First-principles data

Task: estimate the rev-vdW-DF2 result for the reaction CH3CH(CH3)OH* → CH3C(CH3)OH* + H* on Ru(0001) precovered with 9.8 CO per nm² (1.02 nm² cell) (remark: this method missed its lab check on clean surfaces' barriers; the barrier may be too high, as the path starts above the reactants' lowest state; the barrier may be too low, as DFT didn't follow the whole path; any barrier to entering the layer is left out).
Answer: ETS relative to the gas-phase reactant 0.07 eV

Task: estimate the RPBE//rev-vdW-DF2 result for Rh(CH2CHCH2)(CO)2* → Rh(CH2CHCH2)(CO)* + CO* over RhAl(110) terminated by Al and Rh, CH3 precoverage 5.9 nm⁻² (surface cell area 1.01 nm²) (remark: the saddle has no imaginary mode on a rigid slab).
Answer: ETS relative to the gas-phase reactant 0.54 eV and coverage-induced shift of the transition-state energy from its clean-surface value, both relative to the gas phase 1.80 eV

Q: What does RPBE//rev-vdW-DF2 give for the reaction AlH3(N(CH3)3)* → AlH2(N(CH3)3)* + H* on Ir(111) precovered with 3.1 acac per nm² (1.61 nm² cell, acac: acetylacetonate) (remark: the layer has a lower arrangement that the search missed; the layer rearranges into a higher form than its reference, and a lower one may exist; the search may have missed a lower arrangement of the layer; any barrier to entering the layer is left out)?
A: The ETS relative to the gas-phase reactant is -0.97 eV.

Q: What does optB88-vdW//rev-vdW-DF2 give for the reaction RhCp(CO)2* → RhCp(CO)* + CO* on Rh(211) precovered with 7.9 NH per nm² (1.78 nm² cell) (remark: the same calculation in rev-vdW-DF2 missed its lab check on clean surfaces' barriers; the barrier may be too high, as the path starts above the reactants' lowest state)?
A: The ETS relative to the gas-phase reactant is -2.07 eV and the coverage-induced shift of the transition-state energy from its clean-surface value, both relative to the gas phase is 2.40 eV.

Q: What does r2SCAN+rVV10//rev-vdW-DF2 give for cleavage of SiH2Cl2* into SiH2Cl* and Cl* on NiSi(111) with Ni/Si termination and 1.9 preadsorbed EtCp per nm² (surface cell area 1.54 nm²) (remark: the same calculation in rev-vdW-DF2 missed its lab check on clean surfaces' barriers; any barrier to entering the layer is left out; only an estimate, as no saddle converged; the top lies below the separated reactants or products)?
A: The ETS relative to the gas-phase reactant is -0.52 eV.

Task: estimate the r2SCAN+rVV10//rev-vdW-DF2 result for the reaction Si2H6* → 2 SiH3* on Si-terminated TaSi2(10-12) precovered with 7.9 CH3O per nm² (1.53 nm² cell) (remark: the same calculation in rev-vdW-DF2 missed its lab check on clean surfaces' barriers; the layer has a lower arrangement that the search missed; the surface itself rearranges; counts from the reactant's rearranged layer; the top may be too high, as its layer is in a higher form than the reactant's; the search may have missed a lower arrangement of the layer; may include a further rebuilding of the surface; any barrier to entering the layer is left out).
Answer: ETS relative to the gas-phase reactant 1.31 eV

Task: estimate the RPBE//rev-vdW-DF2 result for the reaction Al(N(CH3)2)3* → Al(N(CH3)2)2* + N(CH3)2* on Al/Sc-terminated Al3Sc(111) precovered with 3.4 N(CH3)2 per nm² (surface cell area 2.03 nm²) (remark: the layer rearranges into a higher form than its reference, and a lower one may exist; any barrier to entering the layer is left out).
Answer: ETS relative to the gas-phase reactant 2.75 eV

Q: What does r2SCAN+rVV10//rev-vdW-DF2 give for the decomposition of surface-bound CH3CH(CH3)OH to surface-bound CH3CH(CH2)OH and H on Mo(110) with 1.7 coadsorbed C6H6 per nm² (surface cell area 1.75 nm²) (remark: the same calculation in rev-vdW-DF2 missed its lab check on clean surfaces' barriers; any barrier to entering the layer is left out)?
A: The ETS relative to the gas-phase reactant is 0.04 eV.

Task: estimate the r2SCAN+rVV10//rev-vdW-DF2 result for the reaction Ti(CH3)Cl3* → Ti(CH2)Cl3* + H* on Al-terminated γ-TiAl(110) precovered with 3.7 CH3CH(CH2)CH3 per nm² (1.37 nm² cell) (remark: the same calculation in rev-vdW-DF2 missed its lab check on clean surfaces' barriers; the barrier may be too high, as the path starts above the reactants' lowest state; the surface itself rearranges; the layer rearranges into a higher form than its reference, and a lower one may exist; may include a further rebuilding of the surface; any barrier to entering the layer is left out; the slab's lower magnetic state isn't used).
Answer: ETS relative to the gas-phase reactant 0.06 eV

Task: estimate the RPBE//rev-vdW-DF2 result for the elementary step SiH2Cl2* → SiHCl2* + H* on NiSi2(111) (Si termination) with CH2CHCH2 pre-adsorbed at 5.2 per nm² (surface cell area 1.15 nm²) (remark: the layer has a lower arrangement that the search missed; the barrier may be too high, as the path starts above the reactants' lowest state; the surface itself rearranges; the layer rearranges into a higher form than its reference, and a lower one may exist; the search may have missed a lower arrangement of the layer).
Answer: ETS relative to the gas-phase reactant 2.98 eV and coverage-induced shift of the transition-state energy from its clean-surface value, both relative to the gas phase 2.20 eV

Task: estimate the RPBE//rev-vdW-DF2 result for the reaction SiH3CH3* → CH3* + SiH3* on Si-terminated Mo3Si(110) precovered with 7.4 CH3 per nm² (surface cell area 1.35 nm²) (remark: the layer has a lower arrangement that the search missed; the layer rearranges into a higher form than its reference, and a lower one may exist).
Answer: ETS relative to the gas-phase reactant 2.13 eV and coverage-induced shift of the transition-state energy from its clean-surface value, both relative to the gas phase 1.90 eV

Q: What does r2SCAN+rVV10//rev-vdW-DF2 give for the reaction CoCp(CO)2* → Co(CO)2* + (Cp)* on Co/Si-terminated CoSi(100) precovered with 6.4 Cl per nm² (surface cell area 1.56 nm²) (remark: the same calculation in rev-vdW-DF2 missed its lab check on clean surfaces' barriers; the surface itself rearranges; the energy of spin polarization is rev-vdW-DF2's; the layer rearranges into a higher form than its reference, and a lower one may exist; any barrier to entering the layer is left out; DFT didn't follow the whole path; the slab's lower magnetic state isn't used)?
A: The ETS relative to the gas-phase reactant is 0.31 eV.

Q: What does rev-vdW-DF2 give for the reaction HCl* → Cl* + H* on Al-terminated Al3Ta(110) precovered with 9.3 C per nm² (1.4 nm² cell) (remark: this method missed its lab check on clean surfaces' barriers; the layer has a lower arrangement that the search missed; the barrier may be far too high, as the path may not begin at the reactant's lowest pose; the surface itself rearranges; the layer rearranges into a higher form than its reference, and a lower one may exist; the search may have missed a lower arrangement of the layer; may include a further rebuilding of the surface; any barrier to entering the layer is left out)?
A: The ETS relative to the gas-phase reactant is 0.09 eV.

Task: estimate the optB88-vdW//rev-vdW-DF2 result for the decomposition of adsorbed Nb(CH3)3Cl2 to adsorbed Nb(CH3)3Cl and adsorbed Cl on silicon-terminated NbSi2(10-12) with 13.7 preadsorbed silicon atoms per square nanometer (surface cell area 1.53 nm²) (remark: the same calculation in rev-vdW-DF2 missed its lab check on clean surfaces' barriers; the layer has a lower arrangement that the search missed; the barrier may be too high, as the path starts above the reactants' lowest state).
Answer: ETS relative to the gas-phase reactant -0.15 eV and coverage-induced shift of the transition-state energy from its clean-surface value, both relative to the gas phase 1.15 eV

Task: estimate the r2SCAN+rVV10//rev-vdW-DF2 result for the reaction Cu(hfac)(cod)* → Cu(cod)* + hfac* on Al-terminated θ-CuAl2(001) precovered with 13.7 H per nm² (1.83 nm² cell, cod: 1,5-cyclooctadiene, hfac: hexafluoroacetylacetonate) (remark: the same calculation in rev-vdW-DF2 missed its lab check on clean surfaces' barriers; the barrier may be too high, as the path starts above the reactants' lowest state; the saddle has no imaginary mode on a rigid slab; the surface itself rearranges; the layer rearranges into a higher form than its reference, and a lower one may exist; may include a further rebuilding of the surface; any barrier to entering the layer is left out).
Answer: ETS relative to the gas-phase reactant -2.74 eV

Q: What does optB88-vdW//rev-vdW-DF2 give for the reaction CO* → C* + O* on Si-terminated tetragonal WSi2(112) precovered with 9.6 CO per nm² (surface cell area 1.24 nm²) (remark: the same calculation in rev-vdW-DF2 missed its lab check on clean surfaces' barriers; the layer has a lower arrangement that the search missed; the surface itself rearranges; the search may have missed a lower arrangement of the layer; may include a further rebuilding of the surface; the layer is metastable)?
A: The ETS relative to the gas-phase reactant is 0.39 eV and the coverage-induced shift of the transition-state energy from its clean-surface value, both relative to the gas phase is 0.35 eV.